Ba2In5Sn3 (Ibam); DFT (r2SCAN); states at Fermi level with spin-orbit coupling: 0.35 per eV per atom
Mg7Rh2Sn2 (Immm); DFT (r2SCAN); states at Fermi level with spin-orbit coupling: 0.32 per eV per atom
Ca5YTe6 (C2/m); r2SCAN+rVV10; states at Fermi level with spin-orbit coupling: 0.24 per eV per atom
CoIr2Se6 (Pnnm); DFT (r2SCAN); states at Fermi level with spin-orbit coupling: 0.50 per eV per atom
Sr2CaTaO6 (C2/m); DFT (r2SCAN); states at Fermi level with spin-orbit coupling: 0.62 per eV per atom
ordered AuIn0.5Ga0.5 (P21/m); DFT (r2SCAN); states at Fermi level with spin-orbit coupling: 0.28 per eV per atom
La3Co3Sn (P63/m); DFT (r2SCAN); states at Fermi level with spin-orbit coupling: 0.73 per eV per atom
MgPtZn3 (Cmcm); DFT (r2SCAN); states at Fermi level with spin-orbit coupling: 0.29 per eV per atom; cohesive energy with spin-orbit coupling: 2.60 eV/atom
MnCuAu4 (C2/m); DFT (r2SCAN); states at Fermi level with spin-orbit coupling: 0.35 per eV per atom
Sc3Ru2PtGa3 (P-62m); DFT (r2SCAN); states at Fermi level with spin-orbit coupling: 0.61 per eV per atom
Th3Pt4Al4 (Immm); DFT (r2SCAN); states at Fermi level with spin-orbit coupling: 0.52 per eV per atom
NbIr6Al5 (Immm); DFT (r2SCAN); states at Fermi level with spin-orbit coupling: 0.25 per eV per atom; cohesive energy with spin-orbit coupling: 6.10 eV/atom
Y2Au3Ga4Al (P-4m2); DFT (r2SCAN); states at Fermi level with spin-orbit coupling: 0.34 per eV per atom
La2NiIr3Ge4 (P-4m2); DFT (r2SCAN); states at Fermi level with spin-orbit coupling: 0.53 per eV per atom
NiRh4Ir5 (P4/mmm); DFT (r2SCAN); states at Fermi level with spin-orbit coupling: 1.07 per eV per atom; cohesive energy with spin-orbit coupling: 5.77 eV/atom
Fr3Zn2F8 (R-3m); DFT (r2SCAN); states at Fermi level with spin-orbit coupling: 0.68 per eV per atom